Simulation summary

1. Na2In2Se3Te in C2: PBEsol directionally averaged hole effective mass (harmonic mean) 0.443 m₀, GH 6.28 GPa, Hill Young's modulus EH 17.21 GPa, Poisson's ratio (Voigt–Reuss–Hill average) 0.371, vL (polycrystal) 2.695 km s⁻¹
2. zinc-blende ZnO, -1.2% uniaxial strain along [001]: mBEEF E_strained − E_unstrained 0.142 meV/atom, σ_uniaxial (tensile > 0) 0.775 GPa
3. Hg2MgPbS2Te2 in C2: MVS electron band mass 0.40 m₀
4. TaAsP in P4/nmm: PBEsol near-Fermi-level density of states (DOS, window half-width ≈ 0.2 eV) 0.365 states/eV per atom, ħω_p (directional average) 5.030 eV, bare in-plane plasma frequency ωp,ab 5.610 eV, free-carrier plasma energy in the c direction 3.601 eV, direction-averaged ρλ 12.95 10⁻¹⁶ Ω m², in-plane ρλ product 10.67 10⁻¹⁶ Ω m²